Computed values

r²SCAN+rVV10 gives perovskite-phase SrTiO₃ with Ti and O vacancies (1 and 2, respectively, per 8 formula units) (most stable configuration found, fully relaxed, P1 symmetry, pseudocubic a ≤ b ≤ c) (remark: not checked against measurements) a lattice constant a of 3.870 Å, a lattice constant b of 3.873 Å, a lattice constant c of 3.944 Å, a volume per formula unit of 59.10 Å³, a mean bond angle at the anions that join octahedra of 168.9 degrees and a largest deviation of a cell angle from 90° of 0.5 degrees.
rev-vdW-DF2 predicts that CH₃CH₂CH₂* ⟶ CH₃CH₂CH* + H* at the Al-terminated (110) facet of γ-phase TiAl (remark: this method missed its lab check) has an activation barrier from the adsorbed reactant of 0.68 eV.
r²SCAN predicts that Sc substituting for Zr at the I2 intrinsic stacking fault on (0001) in Zr (P6₃/mmc) (remark: not checked against measurements) has a segregation energy (on the site nearest the fault plane, negative if bound) of 0.098 eV and a segregation energy (on the lowest site near the fault, negative if bound) of 0.017 eV.
r²SCAN-D4//ωB97X-D3(BJ) gives the gas-phase dissociation Si(OH)(OEt)2 → Si(OEt)2 + OH (remark: not checked against measurements) a bond dissociation energy at 0 K of 3.55 eV.
LC-ωPBE-D3(BJ)/SMD//B3LYP-D4 gives the cleavage of the Ge–O bond in Ge(OH)₃-OH by aqueous HCl (with 3 extra water molecules treated explicitly, 1 mol L⁻¹ preassembled etchant, via an associative pathway) (remark: this method missed its lab check; in ωB97M-V/SMD it lies below a neighboring minimum, so is no barrier from that side) a Gibbs energy of the second transition state relative to the separated reactants (H transfer, 25 °C) of 17.3 kJ/mol.
PBE0-D3(BJ)/SMD//B3LYP-D4 gives attack by H₂O₂, with retention of its O–O bond, that ruptures the Ta–O bond of a TaO(OH)₂-OTaO(OH)₂ cluster representing Ta₂O₅ in aqueous medium (3 additional explicit water molecules, 1 M etchant, pathway in which the metal first binds the incoming group) (remark: this method missed its lab check; includes the metal's uptake of water; the metal may hold too few waters; forms with a further bridge, which can be much lower, were left out) a Gibbs energy of the fourth transition state relative to the separated reactants (2 H transfers, 25 °C) of -36.7 kJ/mol, a Gibbs energy of the fourth intermediate relative to the separated reactants (with the bond whole and a new group other than water on the metal, 25 °C) of -69.1 kJ/mol, a Gibbs energy of the fifth transition state relative to the separated reactants (Ta-O breaks, 25 °C) of -28.6 kJ/mol and a Gibbs energy of the product complex relative to the separated reactants (25 °C) of -48.3 kJ/mol.
r²SCAN gives interstitial hydrogen adjacent to a vacancy on the gallium sublattice in GaN (minimum-energy configuration at every charge state) (remark: not checked against measurements) a relaxation volume (charge -2, Fermi level at the valence band top) of 1.7 Å³, a relaxation volume (charge -2, Fermi level at the conduction band bottom) of -9.7 Å³, a slope of the formation energy with tensile biaxial strain in the (001) plane (charge -2, Fermi level at the valence band top) of 27 meV/%, a slope of the formation energy with tensile strain under uniaxial stress along [100] (charge -2, Fermi level at the valence band top, minimum over orientations) of -3 meV/% and a slope of the formation energy with tensile strain under uniaxial stress along [100] (charge -2, Fermi level at the valence band top, maximum over orientations) of 15 meV/%.
r²SCAN+rVV10 gives wurtzite GaN with Gd on 33.3% of the cation sites ((0001) film at +2% biaxial strain, one quasi-random Ga32Gd16N48 cell) (remark: not checked against measurements) a longitudinal sound speed along c at open circuit of 5.87 km/s.